According to PBEsol, N substituting for S (next to 3 Mo) in WMoS2Te2 (R3m) (1 in 8) (remark: doubtful: it includes the strain energy of another functional's geometry) has a substitution energy of 1.63 eV.
At the r²SCAN level, Sb replacing W (site 1 of 2) in NbW₃Se₈ (Imm2) (1 of 6 replaced) (remark: doubtful: it includes the strain energy of another functional's geometry) shows a substitution energy of 3.51 eV.
According to r²SCAN, S replacing O in Cs₂KIrO₆ (Fm3̄m) (1 of 24 replaced) has a substitution energy of 2.28 eV.
At the r2SCAN+D3(BJ)-ATM level, Ag replacing Zn in cubic zinc sulphide (1 of 27 replaced) shows a substitution energy of 2.73 eV.